Calculated properties

r²SCAN predicts that S-decorated O vacancy near the interface of amorphous HfO₂ on amorphous In₂O₃ (2.4 Å from interface 1 on the amorphous In₂O₃ side) (remark: one site in one model; shallow levels aren't counted; the passivant doesn't stay bonded at the defect; a nearby site is lower; a lower state of another sort isn't counted; includes a wider rearrangement of the stack; a more oxidized form may be more stable) has a stable charge across the gap of amorphous In2O3 of 6 e.